harmonic transition-state theory on r²SCAN+rVV10//rev-vdW-DF2 predicts that the reaction Rh(acac)(cod)* → Rh(cod)* + acac* on Rh(111) precovered with 3.8 NH per nm² (1.57 nm² cell, acac: acetylacetonate, cod: 1,5-cyclooctadiene) (remark: the same calculation in rev-vdW-DF2 missed its lab check on clean surfaces' barriers; any barrier to entering the layer is left out; DFT didn't follow the whole path; the slab's lower magnetic state isn't used; may be too fast, as any rise to the separated fragments isn't counted) has a log10 of the reactive sticking coefficient at 300 °C, neglecting site blocking by the layer of 0.0.
harmonic transition-state theory on r²SCAN+rVV10//rev-vdW-DF2 gives the reaction Mo((CH3)3CN)2(N(CH3)2)2* → Mo((CH3)3CN)2(CH3NCH2)(N(CH3)2)* + H* on Mo(110) precovered with 11.4 Si per nm² (in-plane cell area 1.75 nm²) (remark: the same calculation in rev-vdW-DF2 missed its lab check on clean surfaces' barriers; the barrier may be too high, as the path starts above the reactants' lowest state; may be too fast, as any rise to the separated fragments isn't counted) a log10 of the reactive sticking coefficient at 300 °C of 0.0.
harmonic transition-state theory on optB88-vdW//rev-vdW-DF2 predicts that the reaction Ru(chd)(CO)3* → Ru(CO)3* + chd* on Ru(0001) precovered with 5.0 O per nm² (1.59 nm² cell, chd: 1,3-cyclohexadiene) (remark: the same calculation in rev-vdW-DF2 missed its lab check on clean surfaces' barriers; the path may rise further; any barrier to entering the layer is left out; only an estimate, as no saddle converged; may be too fast, as any rise to the separated fragments isn't counted) has a log10 of the reactive sticking coefficient at 300 °C, neglecting site blocking by the layer of -5.5.
harmonic transition-state theory on RPBE//rev-vdW-DF2 gives the reaction Ir(acac)3* → Ir(CH3C(O)CC(CH3)O)(acac)2* + H* on Ir(111) precovered with 15.5 Si per nm² (1.61 nm² cell, acac: acetylacetonate) a log10 of the reactive sticking coefficient at 300 °C of -33.6.
harmonic transition-state theory on RPBE//rev-vdW-DF2 gives the reaction Cu(hfac)2* → Cu(CF3C(O)CC(CF3)O)(hfac)* + H* on Al-terminated θ-CuAl2(001) precovered with 21.9 Cu per nm² (1.83 nm² cell, hfac: hexafluoroacetylacetonate) (remark: the surface itself rearranges; counts from the reactant's rearranged layer; the layer is metastable; may be too fast, as any rise to the separated fragments isn't counted) a log10 of the reactive sticking coefficient at 300 °C of -16.8.
harmonic transition-state theory on RPBE//rev-vdW-DF2 gives the reaction TiBr4* → TiBr3* + Br* on Si-terminated C49-TiSi2(021) (axes a < c < b) (remark: DFT didn't follow the whole path) a log10 of the reactive sticking coefficient at 300 °C of -9.6.
harmonic transition-state theory on optB88-vdW//rev-vdW-DF2 predicts that the reaction Ni(acac)2* → Ni(CH3C(O)CC(CH3)O)(acac)* + H* on Al/Ni-terminated NiAl(110) precovered with 12.2 Al per nm² (1.64 nm² cell, acac: acetylacetonate) (remark: the same calculation in rev-vdW-DF2 missed its lab check on clean surfaces' barriers; may be too fast, as any rise to the separated fragments isn't counted) has a log10 of the reactive sticking coefficient at 300 °C of 0.0.
harmonic transition-state theory on RPBE//rev-vdW-DF2 gives the dissociation of adsorbed SiCl4 into adsorbed SiCl3 and Cl on O-covered, Si-terminated tetragonal MoSi2(112) (12.1 O nm⁻²) (in-plane cell area 1.24 nm²) (remark: the layer has a lower arrangement that the search missed; the surface itself rearranges; may include a further rebuilding of the surface) a log10 of the reactive sticking coefficient at 300 °C, neglecting site blocking by the layer of -17.4.
harmonic transition-state theory on rev-vdW-DF2 gives the formation of Al(C2H5)2* and C2H5* from Al(C2H5)3* on the Al/Sc-terminated (111) facet of Al3Sc already carrying 10.3 Sc adatoms per nm² (in-plane cell area 1.16 nm²) (remark: this method missed its lab check on clean surfaces' barriers; the saddle has no imaginary mode on a rigid slab; the surface itself rearranges; the program warned about an electronic state; may be too fast, as any rise to the separated fragments isn't counted) a log10 of the reactive sticking coefficient at 300 °C of 0.0.